Simulation summary

Task: estimate the r2SCAN result for Cs2RbKF4 in P2/m.
Answer: magnitude of the K quadrupole coupling constant 1.62 MHz and highest zero-field quadrupole resonance frequency of the K nuclei 0.819 MHz

Task: estimate the r2SCAN result for NiHf₂As₂ in P6₃/mmc.
Answer: optical dielectric constant (real part, 633 nm) 3.8 and ε2 at 633 nm 24

Task: estimate the r2SCAN result for Sc2AuGa in Fm-3m.
Answer: N(EF) with SOC 0.50 per eV per atom

Task: estimate the r2SCAN result for Cd₂Au₁₀Ca₅ in Cmce.
Answer: electric field gradient Vzz at Cd 3.87 ×10²¹ V/m² and quadrupole asymmetry parameter for cadmium 0.11

Q: What does r2SCAN give for K2Sc2NpO6 in C2/m?
A: The E(VB) − E(VB−1) in the spin channel of the valence-band maximum is 0.05 eV.

Q: What does r2SCAN+rVV10 shifted to the HSE06 gap give for InAgGeS₄ in I4̄?
A: The static refractive index n(0) is 2.39, the electronic part of the relative permittivity (εel) is 5.72, the optical constant n at 589 nm is 2.54, the double refraction at long wavelengths is 0.061, the optical anisotropy Δn (589 nm) is 0.065 and the constringence is 11.

Task: estimate the r2SCAN+U result for SrLa2Mn3O9 in P-3m1.
Answer: atomic volume 12 Å³/atom

Q: What does r2SCAN give for NiGdSi₂ in Cmcm?
A: The imaginary part of the interband dielectric function at 0.5 eV is 46, the imaginary part of the interband dielectric function at 0.75 eV is 22, the imaginary part of the interband dielectric function at 1 eV is 17, the imaginary part of the interband dielectric function at 1.25 eV is 18, the imaginary part of the interband dielectric function at 1.5 eV is 17 and the imaginary part of the interband dielectric function at 2 eV is 17.

Q: What does r2SCAN+rVV10 give for Sn₄BiTe₂Se in P2/m?
A: The n(Sn 5p) per atom summed over filled states is 2.0, the n(Te 5s) per atom summed over filled states is 1.8, the centroid of the occupied Te 5s PDOS (EF = 0) is -11.48 eV, the n(Te 5p) per atom summed over filled states is 4.3, the centroid of the occupied Te 5p PDOS (EF = 0) is -3.03 eV and the n(Se 4p) per atom summed over filled states is 4.5.

Q: What does r2SCAN give for U₂N₂S in P3̄m1?
A: The unscreened intraband plasma energy is 1.02 eV, the smallest principal Drude plasma energy ħω_p is 0.25 eV, the lowest volume plasmon energy Ep is 13.85 eV, the fraction of incident sunlight absorbed by an opaque specimen is 67 %, the visible transmittance T_vis at a film thickness of 10 nm is 60 % and the hyperbolic bandwidth is 0.00 eV.

Q: What does r2SCAN+rVV10 give for C12H11ClO4S in P-1?
A: The ⟨q_Bader⟩(C) is 0.23 e, the ⟨q_Bader⟩(H) is 0.10 e, the ⟨q_Bader⟩(O) is -1.22 e, the ⟨q_Bader⟩(S) is 1.38 e and the ⟨q_Bader⟩(Cl) is -0.27 e.

Q: What does r2SCAN+rVV10 give for PdCa₆Sb₂ in P6̄2m?
A: The saturation magnetisation μ_0M_s is 0.031 T and the spin polarization ratio at the Fermi level is -71 %.